Calculated properties

Compound; Space group; System; Functional; Result; expt.
orthorhombic tantalum niobium vanadium oxide (TaNbV₂O₁₀); No. 38; -; r2SCAN+D3(BJ); volume 15.3 Å³ per atom; -
triclinic Hf₃Se₃S₂Te; No. 1; -; rVV10; ΔH_f -1.32 eV atom⁻¹; -
In2Al2N3As; Pm; -; DFT-PBEsol; near-Fermi-level density of states (DOS, window half-width ≈ 0.2 eV) 0.121 states/eV per atom; -
orthorhombic mercury zinc sulfide (HgZnS₂); No. 26; -; PET-OMat-S (machine-learned potential); volume 23.4 Å³ per atom; -
trigonal magnesium zinc oxide (MgZnO₂); No. 156; -; r2SCAN0; theoretical band gap E_g 4.35 eV; Mg0.5Zn0.5O (alloy): band gap 4.5 eV (film)
Cs3Au2I; Immm; -3% uniaxial strain along [001]; hybrid DFT (HSE06); "maximum distance from Cs to its first-shell neighbors 3.853 Å; average lateral strain 0.979 %"; -
tetragonal In-Bi compound InBi; No. 129; shear strain of +1.5% between the [100] and [001] directions; DFT-PBEsol; "near-Fermi-level density of states (DOS, window half-width ≈ 0.2 eV) 0.272 states/eV per atom; ⟨v_F⟩ 6.581 10⁵ m/s; strain energy 0.649 meV per atom; shearing stress 0.465 GPa"; -
LiGaSTe; Cc; -; PET-OMAD-S+D3(BJ) (machine-learned potential); K_0 40 GPa; -